DFT results

Task: estimate the rev-vdW-DF2 result for the atomic H adsorbate on the Ti(0001) slab (1.9 H atoms/nm², most stable site) (remark: magnetic, but relaxed without spin).
Answer: H vib. freq. (fixed host, min. of 3 modes) 984 cm^-1, middle of the three vibrational frequencies of H (host atoms fixed) 992 cm^-1 and largest of the three hydrogen vibration frequencies in the rigid-lattice approximation 1009 cm^-1

Task: estimate the rev-vdW-DF2 result for atomic H on the Si-terminated C49-TiSi2(021) surface (axes a < c < b, the most weakly bound atom of an adsorbed layer of 9.8 H atoms/nm² (8 per cell), with the others left on the surface, most stable site) (remark: the real surface would probably be partly covered by its own adatoms).
Answer: H vib. freq. (fixed host, min. of 3 modes) 600 cm^-1, middle of the three vibrational frequencies of H (host atoms fixed) 1014 cm^-1 and largest of the three hydrogen vibration frequencies in the rigid-lattice approximation 1395 cm^-1

Task: estimate the rev-vdW-DF2 result for atomic hydrogen occupying a subsurface interstice of silicon/titanium-terminated Ti5Si3(0001) (2.1 H atoms/nm², most stable site up to 2.15 Å deep).
Answer: H vib. freq. (fixed host, min. of 3 modes) 630 cm^-1, middle of the three vibrational frequencies of H (host atoms fixed) 713 cm^-1 and largest of the three hydrogen vibration frequencies in the rigid-lattice approximation 720 cm^-1